DFT results

| formula | case | method | remark | ΔEB(O 1s, initial state) with respect to the pristine-film O average [eV] | initial-state chemical shift of the O 1s XPS binding energy from the same atom's defect-free value [eV] |
|---|---|---|---|---|---|
| amorphous ternary oxide containing indium and gallium in a mole ratio of 1 to 1 | O atom (bonded to 1 In and 2 Ga; 2.54 Å from the defect) at an O vacancy holding one H (charge -1; as H on metal; the missing O was bonded to 1 In and 2 Ga; nearest metals In at 1.5 Å, Ga at 1.7 Å, Ga at 2.7 Å, Ga at 3.5 Å and In at 3.7 Å) | r2SCAN | not checked against measurements; a learned potential made the glass; metals trap two of the electrons, and in HSE06 such forms are almost never as stable as charge +1; without the cell's charged background, about 0.2 eV higher per unit of positive charge; with the core hole its sign may differ | 0.03 | 0.05 |
| amorphous InGaZnO4 | O atom (bonded to 2 In, 1 Ga and 1 Zn; 3.60 Å from the defect) at interstitial H (charge +1; as a hydroxyl; nearest metals Zn at 2.3 Å, In at 2.5 Å, Zn at 2.6 Å, Ga at 2.6 Å and Zn at 2.8 Å) | r2SCAN | not checked against measurements; a learned potential made the glass; without the cell's charged background, about 0.2 eV higher per unit of positive charge; with the core hole its sign may differ | 0.78 | 0.85 |
| amorphous ternary oxide containing indium and gallium in a mole ratio of 1 to 5 | O atom (bonded to 1 In and 2 Ga; 2.50 Å from the defect) at an O vacancy holding one H (charge -1; as H on metal; the missing O was bonded to 1 In and 3 Ga; nearest metals Ga at 1.5 Å, Ga at 2.1 Å, Ga at 2.1 Å, In at 2.3 Å and In at 3.5 Å) | r2SCAN | not checked against measurements; a learned potential made the glass; metals trap two of the electrons, and in HSE06 such forms are almost never as stable as charge +1; without the cell's charged background, about 0.2 eV higher per unit of positive charge; with the core hole its sign may differ | -0.29 | -0.26 |
| a-In–Ga–Zn–O with cation ratio In:Ga:Zn = 1:3:2 | O atom (bonded to 2 Ga and 1 Zn; 2.94 Å from the defect) at an O vacancy holding one H (charge -1; as H on metal; the missing O was bonded to 2 Ga and 1 Zn; nearest metals Zn at 1.2 Å, Ga at 1.8 Å, Ga at 2.2 Å, Zn at 3.1 Å and Zn at 3.6 Å) | r2SCAN | not checked against measurements; a learned potential made the glass; metals trap two of the electrons, and in HSE06 such forms are almost never as stable as charge +1; includes a lasting rearrangement of the glass; without the cell's charged background, about 0.2 eV higher per unit of positive charge; with the core hole its sign may differ | -0.37 | -0.23 |